First-principles data

With DFT-LDA, we obtain for AlCaGa$_2$Mg [No. 119] an electronic DOS in a window of about ±0.2 eV centered on the Fermi energy of 0.255 states/eV per atom. Calculations on the (110) surface plane of CoCrTi$_2$ [No. 225] (8.4 Å thick) with r2SCAN meta-GGA (remark: doubtful) yield an electronic DOS in a window of about ±0.2 eV centered on the Fermi energy of 0.839 states/eV per atom, a spin polarization near the Fermi level of -25.71 % and a maximum spin magnetic moment on a single atom of 3.501 μ_B. Calculations on the (110) surface plane of AgIn$_2$Sc$_3$ [No. 123] (7.1 Å thick) with GGA-PBEsol (remark: doubtful) yield an electronic DOS in a window of about ±0.2 eV centered on the Fermi energy of 0.976 states/eV per atom. Calculations on MgZnIn [P-6m2] with GGA-PBEsol yield an electronic DOS in a window of about ±0.2 eV centered on the Fermi energy of 0.361 states/eV per atom, a mean Fermi velocity ⟨v$_F$⟩ of 12.10 10⁵ m/s, a G$_H$ of 6.71 GPa, a VRH Young's modulus of 19.28 GPa, an elastic stiffness constant C$_{11}$ of 75.07 GPa and an elastic stiffness constant C$_{12}$ of 67.23 GPa. With r2SCAN meta-GGA, we obtain for the (100) surface of Co3Ag2Al [C2/m] (4.1 Å film) an electronic DOS in a window of about ±0.2 eV centered on the Fermi energy of 0.674 states/eV per atom, a spin polarization near the Fermi level of -50.98 % and a maximum spin magnetic moment on a single atom of 1.960 μ_B. With DFT-LDA, we obtain for the (110) surface plane of InPd$_2$Zr [No. 225] (4.6 Å thick) an electronic DOS in a window of about ±0.2 eV centered on the Fermi energy of 0.766 states/eV per atom. Calculations on the (11$\bar{2}$0) surface plane of Co$_3$Ni$_2$Pd [No. 156] (6.3 Å thick) with SOGGA yield an electronic DOS in a window of about ±0.2 eV centered on the Fermi energy of 1.250 states/eV per atom, a spin polarization near the Fermi level of -73.87 % and a maximum spin magnetic moment on a single atom of 1.969 μ_B. With GGA-PBEsol, we obtain for CoNb$_2$Si$_2$ [No. 12] an electronic DOS in a window of about ±0.2 eV centered on the Fermi energy of 0.547 states/eV per atom, a G$_H$ of 115.7 GPa, a VRH Young's modulus of 295.2 GPa, a Poisson's ratio (Voigt–Reuss–Hill average) of 0.275, an aggregate compressional wave velocity V$_P$ of 7.212 km s⁻¹ and a polycrystalline transverse sound velocity of 4.016 km s⁻¹. With r2SCAN meta-GGA, we obtain for the (001) surface of CaMgIn [Pnma] (17.5 Å film) an electronic DOS in a window of about ±0.2 eV centered on the Fermi energy of 0.699 states/eV per atom. Calculations on the (101) surface of Ir8Pt [I4/mmm] (13.9 Å film) with WC yield an electronic DOS in a window of about ±0.2 eV centered on the Fermi energy of 1.181 states/eV per atom. With HISS, we obtain for the (11$\bar{2}$0) surface plane of HfMoN$_4$Ti$_2$ [No. 164] (7.3 Å thick) an electronic DOS in a window of about ±0.2 eV centered on the Fermi energy of 0.329 states/eV per atom. With HSE06 hybrid DFT, we obtain for the (10-11) surface of LiCo6Ge6 [P6/mmm] (3.7 Å film) an electronic DOS in a window of about ±0.2 eV centered on the Fermi energy of 0.398 states/eV per atom.